First-principles data

Formula, Space group, Case, Theory, Calculated band gap [eV], experimental value
intermetallic Fe₃Al, #225, biaxially strained by +2.4% in the (111) plane, PBEsol+DMFT, 0.00, "unstrained Fe3Al (Fm-3m): band gap 0 eV (metallic, no gap)"
AlGaSb₂O₈, #3, biaxially strained by +0.5% in the (001) plane, r2SCAN+rVV10, 2.64, -
Al₆P₅As, #115, uniaxial strain ε = -1.6% along [001], rSCAN, 1.72, -
Co5PtCu6, P-62m, -, PBEsol+DMFT, 0.00, -